Simulation summary

When monoclinic FeSbO<sub>4</sub> (iron antimonate) in C2 is calculated with r²SCAN, the net magnetic moment μ is 0.0 μ_B/atom.
We ran r²SCAN on hexagonal ZnFe<sub>3</sub>Ge<sub>2</sub> in P6/mmm and found that its net magnetic moment μ is 1.0 μ_B/atom.
When rhombohedral PdCo<sub>5</sub>Fe in R3m (-1.6% [11-20] uniaxial strain) is calculated with GGA-PBEsol, the net magnetic moment μ is 1.6 μ_B/atom.
We ran HSEsol on cubic Al<sub>3</sub>Fe<sub>5</sub> in Im-3m (biaxial ε<sub>∥</sub> = +2%, (001) plane) and found that its net magnetic moment μ is 1.6 μ_B/atom.
We ran BEEF-vdW on Co2NiAl in Fm-3m (+1.6% uniaxial strain along [111], other dimensions held) and found that its net magnetic moment μ is 0.7 μ_B/atom.
We ran r²SCAN on tetragonal BiNi<sub>6</sub>Cr in P4/mmm (remark: doubtful) and found that its net magnetic moment μ is 0.6 μ_B/atom.
When tetragonal Co<sub>5</sub>Pt<sub>4</sub>Mn in P4/m is calculated with PBEsol+SOC, the net magnetic moment μ is 1.3 μ_B/atom.
We ran sX-LDA on Zr2Ti2CrN5 in Cm (spins parallel) and found that its net magnetic moment μ is 0.3 μ_B/atom.
We ran r²SCAN on hexagonal MnMg<sub>6</sub>As<sub>2</sub> in P-62m (P-62m configuration, 42% heteroatomic pairs) (remark: not the ground state) and found that its net magnetic moment μ is 0.4 μ_B/atom.
When orthorhombic AgNi<sub>7</sub> in Fmm2 is calculated with mBEEF, the net magnetic moment μ is 0.7 μ_B/atom.
We ran rVV10 on tetragonal Pd<sub>6</sub>CoFe in P4/mmm (ε<sub>biax</sub> = -2.25% in the (001) plane, all other strains zero) and found that its net magnetic moment μ is 0.9 μ_B/atom.
We ran optB86b-vdW on FeAl2B2 in P4/mbm and found that its net magnetic moment μ is 0.0 μ_B/atom.
We ran optB88-vdW on orthorhombic RhIrMnV in Pmmm (remark: doubtful) and found that its net magnetic moment μ is 0.4 μ_B/atom.
When tetragonal UNCl (uranium nitride chloride) in P4/nmm (+3% [001] uniaxial strain) is calculated with HSE, the net magnetic moment μ is 0.7 μ_B/atom.
We ran GGA-PBEsol on tetragonal Pt<sub>2</sub>CoMgB in P4/mmm (constrained to the MgCoNi<sub>2</sub>B lattice) and found that its net magnetic moment μ is 0.0 μ_B/atom.
When tetragonal MnLi<sub>2</sub>Cl<sub>4</sub> in I-42m (magnetic configuration: parallel) is calculated with HSE, the net magnetic moment μ is 0.7 μ_B/atom.